DFT results

r2SCAN+U gives VAsO2Cl (P2_1/m) a b-axis hole effective mass of 4.4 m_e and an effective hole mass 7° away from the [101] direction of 21 m_e.
r²SCAN predicts that CsNaPtF6 (P312) has a hole effective mass in the ab plane of 22 m_e and a c-axis hole mass mh,c of 46 m_e.